DFT results

When trigonal Ge2Ga2Te5 [P-3m1] (-1% biaxial strain in the (0001) plane) is calculated with rev-vdW-DF2, the unit-cell parameter a is 4.080 Å, the unit-cell parameter c is 16.77 Å, the density is 6.335 g/cc, the avg. NN distance rNN is 2.830 Å, the shortest Ga–X distance (X in the first shell) is 2.734 Å and the largest Ga–ligand distance in the first coordination shell is 3.082 Å.
When orthorhombic Cs2AuCuO4 [Amm2] is calculated with PBEsol (remark: doubtful), the unit-cell parameter a is 5.770 Å.